{"formula": "AgPt4Y", "sg": "F-43m", "xc": "r²SCAN", "DOS at the Fermi level [per eV per atom]": 0.79}
{"formula": "AuCaCuSi2", "sg": "I-4m2", "xc": "r²SCAN", "DOS at the Fermi level [per eV per atom]": 0.26}
{"formula": "ScTiS", "sg": "P4/nmm", "xc": "r²SCAN", "DOS at the Fermi level [per eV per atom]": 0.22}
{"formula": "IrMn2Si", "sg": "F-43m", "xc": "r²SCAN", "DOS at the Fermi level [per eV per atom]": 0.62}
{"formula": "Al9Pd2Sc3", "sg": "Immm", "xc": "r²SCAN", "DOS at the Fermi level [per eV per atom]": 0.41}
{"formula": "CuMnNi4", "sg": "P21/m", "xc": "r²SCAN", "DOS at the Fermi level [per eV per atom]": 0.70}
{"formula": "Ag2F8V", "sg": "C2/m", "xc": "r²SCAN+rVV10", "DOS at the Fermi level [per eV per atom]": 0.12}
{"formula": "B6Sc2W", "sg": "P6/mmm", "xc": "r²SCAN", "DOS at the Fermi level [per eV per atom]": 0.11}